Calculations on orthorhombic-I ZrO2 in Pbca with r2SCAN meta-GGA yield a ρ of 6.04 g/cm^3, an energy relative to competing phases of 13 meV atom⁻¹ and an atomisation energy per atom of 7.52 eV/atom. Experimentally, ZrO2 (phase not stated) has a density of 6.1 g/cm³ (structural zirconia ceramic) and a cohesive energy of 7.6 eV per atom.

With r2SCAN meta-GGA, we obtain for KHg2AlTe4 in P3121 a ρ of 5.59 g/cm^3, an energy relative to competing phases of 20 meV atom⁻¹ and an atomisation energy per atom of 2.37 eV/atom.

Calculations on Ca3LaIn4 in R-3m with r2SCAN meta-GGA yield a ρ of 5.13 g/cm^3, an energy relative to competing phases of 5 meV atom⁻¹, an atomisation energy per atom of 3.07 eV/atom and a density of states at the Fermi level of 0.54 per eV per atom.

With r2SCAN meta-GGA, we obtain for CaAl2Ge2 in P-3m1 a ρ of 3.69 g/cm^3, an energy relative to competing phases of -118 meV atom⁻¹, an atomisation energy per atom of 3.89 eV/atom and a density of states at the Fermi level of 0.05 per eV per atom.

With r2SCAN+rVV10, we obtain for NaLiCa4Sb2O2 in P-4m2 a ρ of 3.56 g/cm^3, an energy relative to competing phases of 94 meV atom⁻¹ and an atomisation energy per atom of 4.14 eV/atom.

With r2SCANh, we obtain for Mn2ZnAl6Sb6Te3 in R3 a ρ of 4.50 g/cm^3 and an energy relative to competing phases of 26 meV atom⁻¹.

Calculations on Zr3C2Bi in P63/mmc with r2SCAN meta-GGA yield a ρ of 8.33 g/cm^3, an energy relative to competing phases of -11 meV atom⁻¹, an atomisation energy per atom of 6.62 eV/atom and a density of states at the Fermi level of 0.32 per eV per atom.

Calculations on CaNiCo2O6 in C2/m with r2SCAN+rVV10 yield a ρ of 4.76 g/cm^3, an energy relative to competing phases of -24 meV atom⁻¹ and an atomisation energy per atom of 5.16 eV/atom.

Calculations on Mg2PN3 in Cmc21 with r2SCAN meta-GGA yield a ρ of 3.12 g/cm^3, an energy relative to competing phases of -244 meV atom⁻¹ and an atomisation energy per atom of 4.65 eV/atom.

With r2SCAN meta-GGA, we obtain for SrCa3Si8 in P-3m1 a ρ of 2.73 g/cm^3, an energy relative to competing phases of 18 meV atom⁻¹, an atomisation energy per atom of 4.19 eV/atom and a density of states at the Fermi level of 0.16 per eV per atom.

With r2SCAN meta-GGA, we obtain for Ba8Al16O31 in C2 a ρ of 4.07 g/cm^3, an energy relative to competing phases of 14 meV atom⁻¹ and an atomisation energy per atom of 6.21 eV/atom.

Calculations on SrCoTi2O6 in Pmn21 with r2SCAN+U yield a ρ of 5.10 g/cm^3 and an energy relative to competing phases of 63 meV atom⁻¹.